Calculated properties

With rSCAN, we obtain for a neutral F interstitial in CaF2 [Fm-3m] (24-atom cell, F-rich) (remark: doubtful: it includes the strain energy of another functional's geometry) a formation energy of 1.15 eV.

Calculations on a neutral Te vacancy (V_Te) in PdTe₂ [No. 205] (Te-rich limit, 24-atom supercell) with r²SCAN+rVV10 (remark: doubtful: it includes the strain energy of another functional's geometry) yield a formation energy of 1.64 eV.

Calculations on a neutral Rh vacancy (V_Rh) (site 1 of 3) in RuRhAl₂ [No. 6] (24-atom supercell, referenced to the pure elements) with PET-MAD-S 1.6 (machine-learned potential) yield a formation energy of 2.75 eV.

Calculations on neutral F in an interstitial position (Fᵢ) in KInS₂ [No. 166] (28-atom supercell, referenced to the pure elements) with r²SCAN (remark: doubtful: it includes the strain energy of another functional's geometry) yield a formation energy of -1.28 eV.

Calculations on a neutral Te interstitial in rhombohedral Sb2Te3 [R-3m] (under +3% of biaxial strain in the (0001) plane, 35-atom cell, Te-rich) with PBE+D3(BJ) yield a formation energy of 2.03 eV.

Calculations on a neutral Au vacancy (V_Au) (next to 2 Ag, 6 Au and 3 In) in Au₃AgIn [No. 156] (30-atom supercell, referenced to the pure elements) with PBE yield a formation energy of 0.65 eV.

With r²SCAN, we obtain for a neutral Ta vacancy (V_Ta) in TaNbN [No. 157] (27-atom supercell, referenced to the pure elements) a formation energy of 2.70 eV.

Calculations on a neutral Ir vacancy (V_Ir) (site 2 of 4) in IrAl [No. 156] (Al-rich chemical potentials, 32 atoms per supercell, biaxial ε_∥ = -3% in (0001)) with PET-OMAD-S (machine-learned potential) yield a formation energy of 0.72 eV.

With PBEsol, we obtain for a neutral Cu vacancy (V_Cu) in CuS₂ [No. 205] (S-rich limit, 24-atom supercell) a formation energy of 0.22 eV.

Calculations on a neutral Al vacancy (V_Al) (site 2 of 3) in LuAl₃O₆ [No. 146] (40-atom supercell, referenced to the pure elements) with r²SCAN yield a formation energy of 12.34 eV.

With LDA, we obtain for a neutral Al interstitial in Ga2Al3Sb4As [Cm] (30-atom cell, from the pure elements) (remark: doubtful: it includes the strain energy of another functional's geometry) a formation energy of 1.12 eV.

With PBEsol, we obtain for a neutral Si vacancy (site 1 of 3) in SnSi5Ge6 [Pmm2] (24-atom cell, from the pure elements) (remark: doubtful) a formation energy of 2.08 eV.

With r²SCAN+D3(BJ), we obtain for the neutral C self-interstitial (Cᵢ) in Pu2C3-type La₂C₃ (La-rich limit, 40-atom supercell) a formation energy of 3.10 eV.

With PBE, we obtain for neutral Li in an interstitial position (Liᵢ) in SnSi₃Ge₄ [No. 1] (32-atom supercell, referenced to the pure elements) (remark: doubtful) a formation energy of 0.05 eV.

Calculations on a neutral B vacancy (Vac_B) in Be₂TaVB₂ [No. 187] (24-atom supercell, referenced to the pure elements) with PBEsol yield a formation energy of 3.12 eV.

With PET-OMAD-S (machine-learned potential), we obtain for a neutral Zn interstitial in CdZn3O4 [P-4m2] (32-atom cell, from the pure elements) a formation energy of 2.26 eV.

With PBEsol, we obtain for neutral antisite Si on the Ge sublattice (Si_Ge) (4-fold site) in Ge₃Si₃N₈ [No. 44] (28-atom supercell, referenced to the pure elements) (remark: doubtful: it includes the strain energy of another functional's geometry) a formation energy of -1.78 eV.

With PBE+rVV10L, we obtain for neutral antisite Mg on the Zn sublattice (Mg_Zn) in MgZnO₂ [No. 156] (36-atom supercell, referenced to the pure elements) (remark: doubtful: it includes the strain energy of another functional's geometry) a formation energy of -2.46 eV.

Calculations on a neutral Zr vacancy (V_Zr) in Ba₂ZrTiO₆ [No. 225] (40-atom supercell, referenced to the pure elements) with PBE yield a formation energy of 14.55 eV.

Calculations on a neutral Cd vacancy (V_Cd) in CdZnS₂ [No. 160] (28-atom supercell, referenced to the pure elements) with MS2 (remark: doubtful: it includes the strain energy of another functional's geometry) yield a formation energy of 3.61 eV.

With r²SCAN, we obtain for a neutral Sn vacancy (V_Sn) in GeSi₂C₂Sn [No. 156] (24-atom supercell, referenced to the pure elements) a formation energy of 3.79 eV.

With BLYP, we obtain for neutral antisite Sn on the Ge sublattice (Sn_Ge) in SnSiGe₂ [No. 115] (32-atom supercell, referenced to the pure elements) (remark: doubtful: it includes the strain energy of another functional's geometry) a formation energy of 0.72 eV.

With PBEsol, we obtain for neutral antisite Sn on the Zn sublattice (Sn_Zn) in kesterite Cu₂ZnSnS₄ (32-atom supercell, referenced to the pure elements) a formation energy of 2.05 eV.

With PBEsol, we obtain for a neutral Se vacancy (site 3 of 4) in MgZn4SSe4 [R3m] (30-atom cell, from the pure elements) a formation energy of 3.53 eV.